Computed values

* Pr1 Rh3 Si2 (No. 74): r2SCAN+rVV10 (remark: 4f levels left out) theoretical E_g 0.00 eV
* Na2ZnSnSe4 (C2): r2SCAN+rVV10 theoretical E_g 1.77 eV
* Cl1 N1 O2 Rb2 (No. 8): HSE06+D3 theoretical E_g 4.67 eV
* B1 F6 I1 Sn2 (No. 1): HSE06 theoretical E_g 3.90 eV